Computed values

Q: What does HSE06 hybrid DFT give for the point defect Va_Zn^× (next to 5 Cu and 3 Ni) in trigonal NiCu2Zn3 (space group No. 164) (pure-element reservoirs, 36-atom supercell) (remark: doubtful: it includes the strain energy of another functional's geometry)?
A: The formation energy E_f is 1.53 eV.

Task: estimate the r2SCAN+D4 result for the point defect O_i^× in orthorhombic CaCu2In (space group No. 51) (pure-element reservoirs, 32-atom supercell).
Answer: formation energy E_f -3.34 eV